Computed values

interstitial F at the coincidence interface of IrAl(110) with Ta-terminated WC-type TaN(0001), one solute atom per 1.14 nm², matched at 9:16 surface cells, rotated by 5.9°, TaN strained by -0.4% and -4.2%
functional: PBEsol
remark: not checked against measurements; an idealized interface, with no sites tried inside the TaN
segregation energy at the most stable site, relative to an interstitial site in bulk IrAl (negative = favourable): -2.66 eV